Simulation summary

When Co replacing Ga (CoGa) in wurtzite GaN (P6_3mc, hexagonal) (charge 0, spin 2, about Cs symmetry, nucleus: Ga with 4 N at 1.94 to 1.95 Å, 3.18 Å from the atom with the most spin, mean of 2 alike, the lower in isotropic coupling's size of 2 such) is calculated with HSE (remark: the isotropic part lacks core polarization), the smallest-magnitude principal value of the ⁶⁹Ga hyperfine tensor is -0.30 MHz, the ⁶⁹Ga principal hyperfine coupling constant (second largest in magnitude) is 0.62 MHz and the largest-magnitude principal value of the ⁶⁹Ga hyperfine tensor is 2.52 MHz.